Computed values

Compound & Case & Functional & Remark & Result \\
\hline
low-density amorphous structure of InGaZnO$_4$ at 4.75 grams per cubic centimetre & metal with a share of the trapped electrons at interstitial H (charge -1; with two electrons trapped on metals) & DFT-r2SCAN & such values missed their lab check; a learned potential made the glass; some sites may ionize in a larger cell; some sites aren't minima in HSE06; most sites include a lasting rearrangement of the glass; most sites are probably less stable than at charge +1 & size of the quadrupole coupling C_Q of ⁷¹Ga (mean over 6 sites where that is Ga) 20.3 MHz; size of the quadrupole coupling C_Q of ⁷¹Ga (lowest of 6 sites where that is Ga) 16.1 MHz; size of the quadrupole coupling C_Q of ⁷¹Ga (highest of 6 sites where that is Ga) 24.7 MHz; scatter (1σ) of the size of the quadrupole coupling C_Q of ⁷¹Ga (over 6 sites where that is Ga) 3.5 MHz \\
amorphous Ga-Zn oxide (Ga:Zn = 5:1) & metal with a share of the trapped electrons at an O vacancy holding one H (charge -1; with two electrons trapped on metals) & HSE06 on r2SCAN geometries & such values missed their lab check; a learned potential made the glass; some sites include a lasting rearrangement of the glass & size of the quadrupole coupling C_Q of ⁷¹Ga (mean over 52 sites where that is Ga) 24.9 MHz; size of the quadrupole coupling C_Q of ⁷¹Ga (lowest of 52 sites where that is Ga) 13.3 MHz; size of the quadrupole coupling C_Q of ⁷¹Ga (highest of 52 sites where that is Ga) 40.4 MHz; scatter (1σ) of the size of the quadrupole coupling C_Q of ⁷¹Ga (over 52 sites where that is Ga) 6.2 MHz; size of the quadrupole coupling C_Q of ⁷¹Ga (mean over the 38 sites where it's bonded to 3 O) 25.5 MHz; size of the quadrupole coupling C_Q of ⁷¹Ga (mean over the 7 sites where it's bonded to 3 O and 1 H) 26.2 MHz \\
amorphous gallium zinc oxide with an atomic Ga:Zn ratio of 2:1 & metal with a share of the trapped electrons at interstitial H (charge -1; with two electrons trapped on metals) & HSE06 on r2SCAN geometries & such values missed their lab check; a learned potential made the glass; some sites aren't minima in HSE06; most sites include a lasting rearrangement of the glass & size of the quadrupole coupling C_Q of ⁷¹Ga (mean over 39 sites where that is Ga) 27.8 MHz; size of the quadrupole coupling C_Q of ⁷¹Ga (lowest of 39 sites where that is Ga) 12.9 MHz; size of the quadrupole coupling C_Q of ⁷¹Ga (highest of 39 sites where that is Ga) 51.9 MHz; scatter (1σ) of the size of the quadrupole coupling C_Q of ⁷¹Ga (over 39 sites where that is Ga) 8.9 MHz; size of the quadrupole coupling C_Q of ⁷¹Ga (mean over the 34 sites where it's bonded to 3 O) 26.7 MHz; size of the quadrupole coupling C_Q of ⁷¹Ga (mean over the 3 sites where it's bonded to 4 O) 26.3 MHz \\
amorphous Ga-Zn oxide (Ga:Zn = 1:2) & nearest metal to an H on metal at an O vacancy holding two H (charge +2) & LAK on r2SCAN geometries & such values missed their lab check; a learned potential made the glass & size of the quadrupole coupling C_Q of ⁷¹Ga (mean over 4 sites where that is Ga) 16.7 MHz; size of the quadrupole coupling C_Q of ⁷¹Ga (lowest of 4 sites where that is Ga) 11.7 MHz; size of the quadrupole coupling C_Q of ⁷¹Ga (highest of 4 sites where that is Ga) 19.5 MHz; scatter (1σ) of the size of the quadrupole coupling C_Q of ⁷¹Ga (over 4 sites where that is Ga) 3.5 MHz \\